Ca3O6Te (R-3, No. 148) / r²SCAN / isochoric specific heat at 298 K: 0.562 J/(g K)